Calculated properties

Q: What does DFT (r2SCAN) give for a random mixed crystal of Mn0.5Zn0.5S (space group F-43m, #216)?
A: The mean sizes of spin moments in atomic spheres (Mn) is 4.13 μB.

Q: What does DFT (r2SCAN) give for a random mixed crystal of SrY1.75Gd0.25O4 (space group Pnma, #62)?
A: The mean sizes of spin moments in atomic spheres (Gd) is 6.83 μB.

Task: estimate the DFT (r2SCAN) result for a random mixed crystal of Sr1.8Ba0.2CuO3 (space group Immm, #71).
Answer: mean sizes of spin moments in atomic spheres (Cu) 0.45 μB

Q: What does DFT (r2SCAN) give for a random mixed crystal of SrGe0.5Nb0.5O3 (space group Pm-3m, #221)?
A: The mean sizes of spin moments in atomic spheres (Nb) is 0.31 μB.

Task: estimate the DFT (r2SCAN) result for a random mixed crystal of Co0.25Ga1.75O3 (space group C2/m, #12).
Answer: mean sizes of spin moments in atomic spheres (Co) 1.82 μB